DFT results

## bixbyite In2O3 [Ia-3], oxygen monovacancy (VO), total magnetic moment 0 μB for q = +2 and 1 μB for q = +1
HSE06 hybrid DFT results
offset ΔQ of the potential energy curve minima for charge states +2 and +1: 2.04 amu^½ Å
largest shift in atomic position between the relaxed +2 and +1 charge states: 0.10 angstrom